DFT results

Within r²SCAN+rVV10, Hf₀.₅Zr₀.₅O₂ (Pbcn, SG 60) with cobalt at 3.12% of cation sites, charge neutrality being kept by oxygen vacancies at 1.56% of oxygen sites (stress-free, one quasi-random Zr16Hf15CoO63 cell) (remark: not checked against measurements) is found to have a pseudocubic short-axis length of 4.968 angstrom, an intermediate edge length of the pseudocubic cell of 5.193 angstrom and a long-axis lattice parameter of the pseudocubic cell of 5.644 angstrom.